Calculated properties

Li₂IrSi₃ (space group P6₃/mmc), neutral N interstitial, 36-atom cell; r2SCAN; density of states within about 0.4 eV of the Fermi level: 0.250 states/eV per atom
AuCuSn₂ (space group P-1); PBEsol; density of states within about 0.4 eV of the Fermi level: 0.360 states/eV per atom
Y₅NiSe₄ (space group I4/m), Br substitutional on Se, 1 in 12; HSE06; density of states within about 0.4 eV of the Fermi level: 0.422 states/eV per atom
Pt2Ni2GeSi (space group P4mm), neutral Si vacancy, 24-atom cell; optB88-vdW; density of states within about 0.4 eV of the Fermi level: 0.468 states/eV per atom
Hf2TaSn2Se10 (space group C2/m), neutral Sn interstitial, 45-atom cell; optB86b-vdW (remark: doubtful: the cells may differ in a second way, such as a distortion that only some of them made, so their differences needn't come from the stated change); density of states within about 0.4 eV of the Fermi level: 0.239 states/eV per atom
Hf₃Rh₂In₃ (space group P-62m); OFR2; density of states within about 0.4 eV of the Fermi level: 0.449 states/eV per atom
Ca₂IrAgC (space group P4/mmm), neutral Xe interstitial, 30-atom cell; r2SCAN; density of states within about 0.4 eV of the Fermi level: 0.318 states/eV per atom
La₈As₄PSe₃ (space group R-3m); HSE06; density of states within about 0.4 eV of the Fermi level: 0.272 states/eV per atom
MgLaY (space group I4mm), In substitutional on Mg, 1 in 9; HSE06; density of states within about 0.4 eV of the Fermi level: 1.000 states/eV per atom
ordered Ir₃In₀.₅Al₀.₅ (space group P4/mmm), Pd substitutional on Ir (next to 4 In and 8 Ir), 1 in 24; PBEsol; density of states within about 0.4 eV of the Fermi level: 0.954 states/eV per atom
Y₈SiBi₃Te₄ (space group R-3m), neutral Y antisite on the Te site (site 1 of 2), 32-atom cell; r2SCAN+rVV10; density of states within about 0.4 eV of the Fermi level: 0.446 states/eV per atom
Ca₃Pd₂Ag (space group P4/mmm), neutral missing Pd atom, 24-atom cell; HSE06; density of states within about 0.4 eV of the Fermi level: 0.351 states/eV per atom